Calculated properties

Q: What does DFT-HSE06 give for monoclinic Cu₂SiS₃ (space group Cc) (+5.4% shear strain between [100] and [010])?
A: The electron band mass is 0.27 mₑ.

Task: estimate the WC result for CoPtSi₄ (space group P4/mmm).
Answer: computed bandgap 0.00 eV

Task: estimate the DFT-HSE06 result for Pb₂Sn₆Se₇S (space group Cm) (-2% biaxial strain in the (010) plane).
Answer: computed E_g^dir 1.009 eV

Task: estimate the DFT-r2SCAN result for Ba₂CaMnO₆ (space group Fm3̄m).
Answer: enthalpy of formation -2.50 eV per atom

Q: What does EAM (force field) give for CoPt₂Cu₃ (space group Pmmm)?
A: The volume is 12.3 Å³ per atom.

Task: estimate the MACE-MPA-0+D3(BJ) (machine-learned potential) result for Sr₃Bi₂S₆ (space group R3̄m).
Answer: lowest q = 0 optical phonon frequency ν_opt (minus sign if imaginary) 28.23 cm^-1

Task: estimate the DFT-HSE06 result for CdLa₂MnO₆ (space group R3) (R3 order with 57% unlike pairs).
Answer: volume 13.2 Å³ per atom

Task: estimate the HISS+SOC result for SnSe (space group P2₁/m) (-1% uniaxial strain along [100]).
Answer: computed bandgap 1.01 eV
Experimentally, unstrained SnSe (Pnma) has a band gap of 0.9 eV (approximate).

Q: What does MACE-MPA-0 (machine-learned potential) give for Ca₃Sc₃Ge₂TaO₁₄ (space group P321)?
A: The volume is 13.9 Å³ per atom.

Q: What does DFT-PBEsol give for Mg4HgS2Te3 (space group Cm) (on the lattice of Cd4HgS2Te3)?
A: The m_h* (harmonic average over directions) is 0.600 mₑ.

Task: estimate the DFT-r2SCAN result for Cs₄RbCuSb₂ (space group R3̄m) (+2% uniaxial strain along [1-100], other dimensions held).
Answer: E_strain 1.168 meV/atom and uniaxial tensile stress (negative in compression) 0.452 GPa

Task: estimate the r2SCAN+rVV10 result for Li₂MoTe₄ (space group I4̄2m) (at 1 GPa).
Answer: volume 30.7 Å³ per atom

Task: estimate the DFT-PBEsol result for La₆LuGaO (space group F4̄3m).
Answer: enthalpy of formation -0.67 eV per atom

Q: What does DFT-HSE06 give for Mg3La4Ge (space group P4/mmm) (+0.5% biaxial strain in the (110) plane)?
A: The density of states within about 0.2 eV of the Fermi energy is 0.657 states/eV per atom.

Q: What does DFT-HSE06 give for Tl2CdPbS4 (space group I-42m)?
A: The computed bandgap is 1.28 eV.

Q: What does HSEsol give for K₂ZrTaO₆ (space group Fm3̄m) (+0.75% biaxial strain in the (001) plane)?
A: The computed bandgap is 0.00 eV.

Task: estimate the DFT-PBEsol result for ZrMoSi (space group I4/mmm).
Answer: volume 16.8 Å³ per atom

Task: estimate the SOGGA result for MoW₅Ir₄Ni₂ (space group Cm).
Answer: density of states within about 0.4 eV of the Fermi energy 0.753 states/eV per atom

Q: What does DFT-r2SCAN give for Mg₂La₂Sb₂C (space group I4/mmm)?
A: The density of states within about 0.2 eV of the Fermi energy is 0.126 states/eV per atom, the G_VRH is 38.53 GPa, the Hill Young's modulus E_H is 94.61 GPa, the single-crystal elastic constant C11 is 117.2 GPa, the single-crystal elastic constant C12 is 57.11 GPa and the single-crystal elastic constant C13 is 20.42 GPa.

Task: estimate the DFT-r2SCAN result for Al₇PSb₆ (space group I4̄m2).
Answer: computed E_g^dir 1.179 eV

Q: What does MEAM (force field) give for hcp Cu?
A: The lowest q = 0 optical phonon frequency ν_opt (minus sign if imaginary) is 110.1 cm^-1.

Q: What does r2SCAN+D3(BJ) give for C₂N₂O₆S₂ (space group C2/c)?
A: The computed E_g^dir is 4.187 eV.

Q: What does HSE06+D3(BJ) give for C₅H₄Br₂OS₂ (space group C2/c)?
A: The electron band mass is 2.95 mₑ.

Task: estimate the DFT-PBEsol result for Pb₅Sn₃ (space group P4/mmm) (remark: without LO-TO splitting).
Answer: top zone-centre optical mode 94 cm^-1